DFT results

crystal & symmetry & system & functional & remark & result & observed \\
\hline
CaAl2SiSn & P3m1, No. 156 & constrained to the SrAl2SiSn lattice & PBEsol & - & c-axis resistivity–mean free path product 123.9 10⁻¹⁶ Ω m² & - \\
Ba-Sr-Pt-Ga compound BaSrPtGa & R3m, No. 160 & - & r2SCAN & doubtful: two programs disagree under PBEsol & c-axis resistivity–mean free path product 28.21 10⁻¹⁶ Ω m² & - \\
Mg-Ni compound Mg2Ni & I4/mcm, No. 140 & - & PBEsol & - & c-axis resistivity–mean free path product 21.46 10⁻¹⁶ Ω m²; Poisson's ratio (Hill) 0.291; longitudinal sound velocity v_l (polycrystalline) 5.538 km/s; polycrystalline transverse sound velocity 3.004 km/s; θ_D from elastic constants 390.3 K & Mg2Ni (P6222): Debye temperature 420 K (Ni-site Debye temperature only, from gamma-ray scattering, nuclear resonant photon scattering) \\
Ti-W-Pt compound Ti3WPt2 & P4/mmm, No. 123 & - & r2SCAN & - & c-axis resistivity–mean free path product 14.87 10⁻¹⁶ Ω m² & - \\